TaTe2, sheet by revPBE -> theoretical E_g 0.0 eV